Calculated properties

At the r2SCAN+rVV10 level, NaBaBiTe [P21/m, monoclinic] shows a volume of 35.0 Å³ per atom.
According to r2SCAN+rVV10, Hg2TaOF4 [P-1, triclinic] has a volume of 17.1 Å³ per atom.
According to r2SCAN+D4, AuSeCl [P21/c] has a volume of 26.0 Å³ per atom.
At the r2SCAN level, Na2PtH2 [Immm, orthorhombic] shows a volume of 13.8 Å³ per atom.